Computed values

Task: estimate the HSE06-D3(BJ) result for the band of the bend of OH bonded to Hf and Si (the lower in wavenumber of 2 such; one mode per cell) at the reacting site after the step (O)2HfCl2* + H2O → (O)2HfCl(OH)* + HCl (earlier: HfCl4 binds at O-H and loses Cl as HCl, then the grafted group loses Cl as HCl to another O-H) on a-SiO2 (4.1 OH/nm²) (1.5 nm² cell) (remark: not checked against measurements; one small patch, and a learned potential made the glass; the product may have lower forms; less sure, as it couples to atoms that were held).
Answer: infrared intensity (per cell, field normal to the surface) 14 km/mol